DFT results

Calculations on an O atom (bonded to 1 In, 1 Ga and 1 Zn; 3.28 Å from the defect) at an O vacancy (charge +2; the missing O was bonded to 1 In and 3 Zn; nearest metals In at 2.0 Å, Zn at 2.0 Å, Zn at 2.3 Å, Zn at 3.1 Å and Zn at 3.2 Å) in a-InGaZnO4 (low density, 4.75 g/cc) with r2SCAN (remark: such values missed their lab check; a learned potential made the glass) yield a quadrupole coupling C_Q of ¹⁷O of 4.34 MHz and a field-gradient asymmetry η of 0.65.